Computed values

## tetragonal LuNbO4 [I41/amd, No. 141]
SevenNet-l3i5+D3(BJ) (machine-learned potential) results
shear modulus (Hill average): 28.48 GPa
Young's modulus (Hill average): 79.82 GPa
elastic constant C11: 228.5 GPa
elastic constant C12: 92.33 GPa
elastic constant C13: 82.34 GPa
elastic constant C33: 243.4 GPa